{"compound": "hexagonal BN", "system": "complex formed by substitutional beryllium on the boron site and a missing nitrogen atom, at the measured lattice, charge -1, spin 1/2, about C2v symmetry, nucleus: N with 3 B at 1.43 to 1.47 Å, 1.47 Å from the atom with the most spin, mean of 2 alike", "method": "r2SCAN on HSE06 geometries", "remark": "in a test radical the isotropic part was over 25% off the all-electron value", "¹⁴N Fermi contact hyperfine constant [MHz]": -2.13, "dipolar hyperfine coupling T of ¹⁴N (A∥ = A_iso + 2T) [MHz]": 0.11}
{"compound": "m-HfO₂", "system": "complex formed by substitutional carbon on the oxygen site and substitutional yttrium on the hafnium site, charge 0, spin 1/2, on the O site with 3 Hf at a mean 2.08 Å, about C1 symmetry, nucleus: Hf with 6 O at 2.07 to 2.27 Å and 1 C at 2.23 Å, 2.23 Å from the atom with the most spin", "method": "HSE06 hybrid DFT", "remark": "the isotropic part lacks core polarization", "isotropic component of the ¹⁷⁷Hf hyperfine tensor [MHz]": -20.8, "axial part (A∥ − A_iso)/2 of the ¹⁷⁷Hf hyperfine tensor [MHz]": 1.12}
{"compound": "hydroxylated wurtzite ZnO(0001), with 5.6 bridging OH per nm²", "system": "reaction O-InEt2* + H2O → O-InEt(OH)* + C2H6 (co-reactant's ligand exchange; following O-H* + InEt3 → O-InEt2* + C2H6; the grafted In is bonded to one O and one OH of the surface), 1.08 nm² cell", "method": "r2SCAN+rVV10", "remark": "the polar slab has an unscreened field; the saddle covers only a later part of the step", "d(In–O) at the TS (bond formed) [Å]": 2.13, "d(H–O) at the TS (bond formed) [Å]": 0.97, "d(H–C) at the TS (bond formed) [Å]": 1.37, "transition-state interatomic distance of the O–H bond broken in the reaction, smaller of two values [Å]": 1.30, "transition-state interatomic distance of the O–H bond broken in the reaction, larger of two values [Å]": 2.02, "R(In-C) in the transition-state geometry, bond broken [Å]": 2.43}
{"compound": "interstitial H near the interface of orthorhombic HfO2(100) on amorphous Al2O3", "system": "0.2 Å into the amorphous Al2O3 from interface 1, bonded to 1 O at charge +1, bonded to 2 Al at charge -1", "method": "HISS", "remark": "one site in one model; shallow levels aren't counted; its depth differs with its charge", "favoured charge state with the Fermi level at the valence band edge of orthorhombic HfO₂ [e]": 1, "favoured charge state with the Fermi level at the conduction band edge of orthorhombic HfO₂ [e]": -1}